Q: What does r2SCAN+rVV10//rev-vdW-DF2 give for Ni(iPr-dad)2 adsorbed on Ni/Si-terminated NiSi(111) precovered with 13.0 Si per nm² (1.54 nm² cell, iPr-dad: 1,4-diisopropyl-1,4-diazabutadiene) (remark: the same calculation in rev-vdW-DF2 missed its lab check on clean surfaces; the search may have missed a lower arrangement of the layer; it binds differently on the clean surface)?
A: The ΔΔE_ads vs. clean surface (positive = weaker binding) is 0.95 eV.

Task: estimate the PBEsol (partly with r2SCAN force constants) + T-matrix and Boltzmann transport result for Sn on As's site in cubic BAs (F-43m) (charge -1, no free-carrier scattering) (remark: the same calculation in r2SCAN missed its lab check on dopants that give free carriers).
Answer: lattice contribution to the thermal conductivity at 300 K with 1 × 10¹⁷ defects per cm³ 1240 W/(m K), lattice thermal conductivity at 300 K for a defect concentration of 1 × 10¹⁸ cm⁻³ 1120 W/(m K), 300 K lattice thermal conductivity at a defect density of 1E19 cm-3 622 W/(m K), k$_{ph}$ (300 K, defect conc. 1e20 cm⁻³) 192 W/(m K) and phonon thermal conductivity at 300 K and a defect density of 1 × 10²¹ cm⁻³ 72.8 W/(m K)

Task: estimate the HSE06 + one-dimensional multiphonon theory result for the vacancy–hydrogen complex ($\mathrm{Va_{O}}$–$\mathrm{H_{i}}$) in beta-Ga$_{2}$O$_{3}$ (C2/m) (at the O site with 4 Ga neighbors (average distance 2.01 Å), spin moment 0 μB in the +3 charge state and 1 μB in the +2 charge state, with the +2 charge state in a metastable structure) (remark: one charge is never the lowest (negative U); the pair isn't bound at some charges; from an extrapolated curve; near or past the s-wave limit, so it only shows fast capture; such values missed their lab check badly, and real capture can be far faster).
Answer: electron trapping cross-section at 300 K, direct multiphonon mechanism, trap charge +3 before capture 8.8e-12 cm², electron trapping cross-section at 150 K, direct multiphonon mechanism, trap charge +3 before capture 1.6e-11 cm², electron trapping cross-section at 450 K, direct multiphonon mechanism, trap charge +3 before capture 6.2e-12 cm², electron capture coefficient C$_{n}$ at 300 K by direct multiphonon capture, initial charge state +3 0.00020 cm³/s and E$_{σ}$ for electron capture near 300 K, initial charge state q = +3 -0.02 eV

Task: estimate the detailed balance with unit sticking on rev-vdW-DF2 result for cyclo[CH$_{2}$CH$_{2}$CH$_{2}$CHCH](ads) on Ru(10$\bar{1}$5) (remark: this method missed its lab check on binding energies).
Answer: log10 of the rate constant for desorption in s⁻¹ at 200 °C -3.2, log10 of the rate constant for desorption in s⁻¹ at 300 °C 0.4 and log10 of the rate constant for desorption in s⁻¹ at 400 °C 2.9

Q: What does r2SCAN+rVV10 give for wurtzite ZnO with 33.3% Mg on the cation sublattice ((0001) film, ε$_{xx}$ = ε$_{yy}$ = +2%, single SQS cell (Zn$_{32}$Mg$_{16}$O$_{48}$)) (remark: the same calculation in HSE06 missed its lab check)?
A: The calculated VBM–CBM gap (counting any defect levels) is 2.04 eV.

Task: estimate the r2SCAN-D4//ωB97X-D3(BJ) result for the gas-phase dissociative electron attachment e⁻ + Ru(allyl)I(CO)3 → Ru(allyl)(CO)3⁻ + I (remark: not checked against measurements).
Answer: thermodynamic threshold energy at 0 K 0.22 eV

Q: What does ωB97M-V//ωB97X-D3(BJ) give for the gas-phase ion-pair formation e⁻ + BH2(SiMe3) → BH(SiMe3)⁺ + H⁻ + e⁻ (remark: not checked against measurements)?
A: The thermodynamic threshold energy at 0 K is 10.33 eV.

Task: estimate the PBE0-D3(BJ) result for the gas-phase reaction Mg(hmds)2 → Mg(hmds) + hmds (hmds: bis(trimethylsilyl)amido).
Answer: R(Mg-N_LG) in the reactant, LG = leaving group 1.919 Å, sum of Wiberg-Mayer bond orders to the leaving ligand 0.31, relaxed bond force constant k$_{relaxed}$ for the bond that dissociates 229 N/m, total Bader charge of the departing ligand in the reactant complex -0.85 e and bond snapping energy (electronic, unrelaxed fragments) 425 kJ mol⁻¹

Q: What does LDA on r2SCAN+rVV10 geometries give for La-doped Pca21 HfO$_{2}$ (La_Hf + V_O pair at a head-to-tail 90° DW, wall plane (011)) (a twin that exchanges b and c, by the operation (a,c,b), charge +1, defect at (0, 0, 0) and (0.25, -0.25, -0.25) of the non-polar parent's cell, 3-fold O site, one defect per 74 Å² of wall) (remark: not checked against measurements; the periodic cell distorts the wall's potential step; uncorrected for its images' field, which can attract the wall)?
A: The abs(E$_{domain}$ 1 − E$_{domain}$ 2) of the defect is 0.002 eV.

Task: estimate the HISS result for tin replacing silicon ($\mathrm{Sn_{Si}}$) in sinoite (Si$_{2}$N$_{2}$O) (N↑ − N↓ equivalent to 0 μB at q = 0 and 1 μB at q = -1) (remark: one charge is never the lowest (negative U); such values missed their lab check).
Answer: vertical defect-to-conduction-band transition energy, initial charge -1 3.58 eV and vertical emission energy for radiative capture of a hole by the defect in charge state -1 3.85 eV

Task: estimate the PBEsol (partly with r2SCAN force constants) + T-matrix and Boltzmann transport result for Na on Mg's site in MgO (Fm-3m) (charge -1, no free-carrier scattering, 1e20 defects/cm³) (remark: the same calculation in r2SCAN missed its lab check on dopants that give free carriers; the defect's scattering is probably a little low).
Answer: mode-averaged phonon-defect scattering rate at ν = 2 THz 0.045 ns⁻¹, mode-averaged phonon-defect scattering rate at ν = 3 THz 0.25 ns⁻¹, mode-averaged phonon-defect scattering rate at ν = 4 THz 0.81 ns⁻¹, mode-averaged phonon-defect scattering rate at ν = 6 THz 4.9 ns⁻¹, mode-averaged phonon-defect scattering rate at ν = 8 THz 41 ns⁻¹ and mode-averaged phonon-defect scattering rate at ν = 12 THz 82 ns⁻¹

Q: What does PBEsol ΔSCF on HSE06 geometries give for an In atom (bonded to 5 O at 2.08 to 2.20 Å; 2.2 Å from the defect's centre; 2.4 Å into the amorphous In3GaZn2O8 from the interface) at an O vacancy (charge 0; 1.6 Å into the amorphous In3GaZn2O8 from the interface) in a stack of amorphous In$_{3}$GaZn$_{2}$O$_{8}$ capped with amorphous HfO$_{2}$ (remark: atoms' shifts narrowly missed their lab check; one small model of the interface)?
A: The In 3d binding energy shift relative to the average inside the defect-free amorphous In$_{3}$GaZn$_{2}$O$_{8}$ is -0.20 eV, the In 3d initial-state shift with respect to the average binding energy in the interior of the amorphous In$_{3}$GaZn$_{2}$O$_{8}$ without the defect is 0.25 eV and the In 3d final-state shift, referenced to the mean peak position in the interior of the pristine amorphous In$_{3}$GaZn$_{2}$O$_{8}$ is -0.45 eV.

Task: estimate the PBEsol on r2SCAN+rVV10 geometries result for Al-doped Pca21 HfO$_{2}$ (Al_Hf + V_O pair at a head-to-tail 90° DW, wall plane (011)) (a twin that exchanges b and c, by the operation (a,c,b), charge +1, defect at (0, 0, 0) and (0.25, -0.25, -0.25) of the non-polar parent's cell, 3-fold O site, one defect per 74 Å² of wall, wall moving with oxygen staying in its cation tetrahedron) (remark: not checked against measurements).
Answer: pristine-wall migration barrier for the same area of wall 0.079 eV

Q: What does r2SCAN+rVV10 on rescaled r2SCAN geometries give for a neutral vacant vanadium site ($\mathrm{Va_{V}}$) in VC (Fm$\bar{3}$m) (defect reconstructed by off-site displacement of host C, elemental reference state for the missing V) (remark: not checked against measurements; run without spin, though r2SCAN would give the crystal moments)?
A: The defect formation energy is 4.73 eV.

Task: estimate the HSE06 result for the indium self-interstitial ($\mathrm{In_{i}}$) in cubic InP (F$\bar{4}$3m) (charge +2, spin 1/2, about Td symmetry, nucleus: P with 5 In at 2.62 to 2.69 Å, 2.62 Å from the atom with the most spin, mean of 4 alike) (remark: the isotropic part lacks core polarization).
Answer: eigenvalue of A(³¹P) closest to zero 159 MHz, ³¹P principal hyperfine coupling constant (intermediate in magnitude) 159 MHz and ³¹P A-tensor principal component of greatest magnitude 188 MHz

Q: What does r2SCAN+rVV10 give for the etch step *WCl5 + *Cl → WCl6(g) (the W is an adatom, and takes Cl from the terrace) on (110) surface of tungsten carrying 3.5 Cl per nm² on the terrace (1.13 nm² surface cell)?
A: The zero-point correction to the reaction energy to the separated products is -0.03 eV.

Task: estimate the PBEsol result for t-HfO$_{2}$ (space group P42/nmc) with uncompensated vacancies on 3.12% of the O sublattice (Hf$_{32}$O$_{62}$ cell at its equilibrium lattice parameters) (remark: not checked against measurements).
Answer: mean electronic dielectric constant 5.59

Q: What does harmonic transition-state theory on optB88-vdW//rev-vdW-DF2 give for the surface reaction SiHF$_{3}$(a) → SiF$_{3}$(a) + H(a) on the Si termination of hexagonal MoSi$_{2}$(10$\bar{1}$1) (remark: the same calculation in rev-vdW-DF2 missed its lab check on barriers; the saddle is mainly another motion than the bond's breaking)?
A: The lg(k$_{fwd}$/s⁻¹) at 200 °C is 6.5, the lg(k$_{fwd}$/s⁻¹) at 300 °C is 7.4, the lg(k$_{fwd}$/s⁻¹) at 400 °C is 8.0, the log10 of the reverse rate coefficient in s⁻¹ per surface site at 300 °C, for unit coverages of the reacting species is 2.7 and the log10 of the reaction probability per gas-surface collision at 300 °C is -5.3.

Task: estimate the a mean-field microkinetic model on optB88-vdW//rev-vdW-DF2 (worse than guessing on published processes) result for thermal ALD of CoSi2 on Si-terminated CoSi2(111) from Co(EtCp)2, then Si2Cl6, then H2 (doses: 10 Pa for 2 s then 100 Pa for 10 s then 100 Pa for 10 s, with 5 s purges) (remark: this model missed its lab check; growth from the precursor alone may be false; the model has no sink for the precursor's carbon, so any that stays limits growth; no growth of CoSi2; that may be false, as this functional puts deposition too far uphill).
Answer: net Co gain per ALD cycle at a substrate temperature of 100 °C 0.00 atoms/nm² and net Si gain per ALD cycle at a substrate temperature of 100 °C 0.00 atoms/nm²

Q: What does HSE06-D3//r2SCAN+rVV10 give for CHF$_{3}$ on hydroxylated hexagonal La$_{2}$O$_{3}$(0001) at 10.0 OH nm⁻² (molecularly adsorbed at 0.83 per nm²) (remark: not checked against measurements; one of several forms of this termination; the surface is metastable, as it has a lower form)?
A: The adsorption energy E$_{ads}$ (negative = exothermic) is -0.39 eV.

Task: estimate the B2GP-PLYP-D3(BJ)//ωB97X-D3(BJ) result for the gas-phase electron-impact dissociative ionization e + SiHBrI → SiHBr⁺ + I + 2e (remark: not checked against measurements).
Answer: thermodynamic threshold energy at 0 K 10.84 eV

Q: What does PBEsol give for the step edge parallel to [1$\bar{1}$0] between (110) terraces of Ta (Im$\bar{3}$m) (vicinal (7 7 $\bar{2}$), 11.5 Å terraces, step height 1 ML, no reconstruction, Ta site with CN = 9 for r$_{cut}$ = 3.41 Å)?
A: The outward displacement from the bulk position normal to the vicinal surface is -0.14 Å, the mean bond-length relaxation (d − d$_{bulk}$)/d$_{bulk}$ is -2.1 % and the centroid of the occupied d-projected DOS with respect to E$_{F}$ is -1.55 eV.

Q: What does PBEsol on HSE06 geometries give for a vacant gallium site ($\mathrm{Va_{Ga}}$) in InGaZnO$_{4}$ (P2/m) (Ga and Zn ordered in rows, charge 0, spin 1/2, about C1 symmetry, nucleus: In with 6 O at 2.12 to 2.34 Å, 2.34 Å from the atom with the most spin) (remark: the state is in doubt; the isotropic part lacks core polarization)?
A: The ¹¹⁵In isotropic hyperfine constant is -15.3 MHz and the ¹¹⁵In dipolar hyperfine coupling T (A∥ = A$_{iso}$ + 2T) is 9.74 MHz.

Q: What does LAK + Boltzmann transport with a constant relaxation time give for Mg$_{3}$Pt (P6$_{3}$/mmc) (r2SCAN-relaxed structure) (remark: the same calculation in r2SCAN missed its lab check on Hall coefficients for a constant mean free path; a component's sign depends on the scattering that is assumed)?
A: The ordinary R$_{H}$ (B ∥ a, B → 0, 295 K) is 0.891 ×10⁻¹⁰ m³/C, the initial slope dρ_H/dB of the ordinary Hall resistivity at 295 K for B ∥ c (negative if electron-like) is 2.52 ×10⁻¹⁰ m³/C and the directional mean of the ordinary Hall coefficient for ω$_{cτ}$ ≪ 1 at 295 K (R$_{H}$ < 0 for electrons) is 1.43 ×10⁻¹⁰ m³/C.

Task: estimate the PBEsol result for the Si-terminated fluorite NiSi2(111) / 14.3 O atoms per nm² / Si-terminated fluorite NiSi2(111) junction (listed from the bottom up, close-packed rows parallel, the two leads aligned) (remark: the same calculation in r2SCAN missed its lab check; an idealized interface; the parted faces rebuild; a lower structure may exist).
Answer: interface-stack work of separation, weakest plane 0.84 J/m2

Q: What does rev-vdW-DF2 give for an adlayer of dmap on Al-terminated θ-CuAl2(001) (1.83 nm² cell, dmap: 1-dimethylamino-2-propoxide) (remark: not checked against measurements; the surface itself rearranges; may be far too high, as forms that rebuild the surface were set aside)?
A: The adlayer energy of formation normalised per adsorbate, 4.4 adsorbates per nm², reference gases CH$_{4}$, H$_{2}$O, NH$_{3}$ and H$_{2}$ is 3.20 eV.

Task: estimate the ωB97M-V//ωB97X-D3(BJ) result for the gas-phase dissociation BH(NH2)⁺ → BH⁺ + NH2 (remark: not checked against measurements).
Answer: reaction energy for dissociation at 0 K 7.97 eV

Task: estimate the HSE06 on r2SCAN geometries result for a Zn atom (bonded to 4 O; 3.71 Å from the defect) at an O vacancy holding two H (charge +2; as one H on metal and a hydroxyl; the missing O was bonded to 1 In, 2 Ga and 1 Zn; nearest metals Ga at 1.7 Å, Ga at 2.2 Å, In at 2.4 Å, Zn at 2.5 Å and Zn at 3.6 Å) in amorphous indium gallium zinc oxide with an atomic ratio of In:Ga:Zn = 1:2:1 (remark: such values missed their lab check; a learned potential made the glass).
Answer: ⁶⁷Zn NMR quadrupolar coupling parameter C_Q 17.7 MHz

Q: What does r2SCAN with semicore states give for a Zn atom (bonded to 5 O at 1.99 to 2.25 Å) in amorphous indium gallium zinc oxide with an atomic ratio of In:Ga:Zn = 5:1:6 (defect-free, melt-quenched sample 4) (remark: such values missed their lab check; a learned potential made the glass)?
A: The ⁶⁷Zn NMR quadrupolar coupling parameter C_Q is -16.0 MHz.

Q: What does PBEsol ΔSCF on r2SCAN+rVV10 geometries give for a C atom (bonded to 3 H and S) of intact adsorbed MeSH on ($\bar{1}$11)-oriented monoclinic HfO$_{2}$ after surface hydroxylation (2.3 × 10¹⁴ terminal and 2.3 × 10¹⁴ bridging OH groups/cm²) (adsorbate coverage of 0.76 per nm²) (remark: its lab check passed, but had no case like this)?
A: The binding energy E$_{b}$ of the carbon 1s level with respect to the vacuum level of the surface without adsorbates (calibrated to one measured line) is 290.39 eV.

Task: estimate the ωB97M-V/SMD//B3LYP-D4 with 12 explicit outer waters result for the aqueous equilibrium [Ce(C5H7O2)(H2O)6]²⁺ ⇌ [Ce(C5H7O2)(OH)(H2O)5]⁺ + H⁺ (ligand, in any protonation state: acetylacetonate) (remark: this method missed its lab check; the method's mean absolute error on like measurements is 1.6 log units).
Answer: pKa value at 25 °C 8.9 and standard-state reaction Gibbs free energy (25 °C) 50.7 kJ mol⁻¹

Task: estimate the rev-vdW-DF2//r2SCAN+rVV10 result for the reaction Hf(NMe2)4 → C8H23HfN4* + H* (by C-H scission; Hf(NMe2)4 = tetrakis(dimethylamido)hafnium) at a full inhibitor layer of aniline (bound by aniline + OH* → C6H6N* + H2O; 3.8 per nm²), less one molecule per cell, on Ru(0001) surface covered by disordered RuO$_{2}$ with 3.8 OH/nm² (Ru native-oxide model) (1.57 nm² supercell) (remark: not checked against measurements; its electronic state is in doubt; one patch of a glass that a learned potential made).
Answer: energy of the transition state with respect to the separated reactants -0.14 eV, activation barrier relative to the adsorbed state 0.68 eV, shift of the transition-state energy by the inhibitor, inhibited less uninhibited surface, each at its best site 1.42 eV and ΔE$_{r}$ for forming the adsorbed products from the non-interacting reactants -1.15 eV